Simulation summary

[LDA] Ge1 Si1 [Fmmm, orthorhombic]: mean atomic volume = 22.2 Å³/atom
[B3LYP+SOC] Hg1 Te4 Zn3 [P4̄3m, cubic]: computed smallest direct gap = 1.123 eV
[DD-r2SCANH] C1 O2 [C2, monoclinic], (001)-plane biaxial strain: -2%: computed band gap Eg = 12.53 eV
[vdW-DF-C09] Mn1 S4 Sn1 [P2/m, monoclinic]: magnetic moment = 0.49 μB per atom